Compound & Symmetry & Functional & Result \\
\hline
CsNiC2N2Cl & I4/mmm & r2SCAN meta-GGA & mean electron effective mass 8.20 m_e \\
ScHgKBr6 & P-31c & r2SCAN+rVV10 & field gradient Vzz (K) -0.27 ×10²¹ V/m²; field gradient's asymmetry (K) 0.00; quadrupole coupling size (K) 0.401 MHz; highest NQR line (K) 0.200 MHz; field gradient Vzz (Sc) -0.33 ×10²¹ V/m²; field gradient's asymmetry (Sc) 0.00 \\
Mg13Rh & C2/m & r2SCAN meta-GGA & states at the Fermi level 0.30 per eV per atom \\
C22H18Ag4N4O8 & P-1 & r2SCAN+rVV10 & elastic constant (C24) 25.3 GPa; elastic constant (C25) 2.4 GPa; elastic constant (C26) -5.7 GPa; elastic constant (C34) 12.2 GPa; elastic constant (C35) 1.6 GPa; elastic constant (C36) -1.3 GPa \\
AcNaCl4 & I41/amd & r2SCAN+rVV10 & nearest neighbours (Ac–Cl) 2.99 Å; nearest neighbours (Na–Cl) 3.00 Å \\
Bi6InMg8 & R-3 & r2SCAN+rVV10 & field gradient Vzz (In) 0.45 ×10²¹ V/m²; field gradient's asymmetry (In) 0.00; quadrupole coupling size (In) 8.45 MHz; highest NQR line (In) 1.41 MHz; field gradient Vzz (Bi) 14.2 ×10²¹ V/m²; field gradient's asymmetry (Bi) 0.80 \\
MnRaSbF & P4/nmm & r2SCAN+rVV10 & hole mass (in the ab plane) 0.39 m_e \\
C28H30N4O4 & P-1 & r2SCAN+rVV10 shifted to the HSE06 gap & refractive index at 589 nm (at 42° from c) 1.59; refractive index at 589 nm (at 4° from b) 1.92; refractive index at 589 nm (at 31° from a) 2.07 \\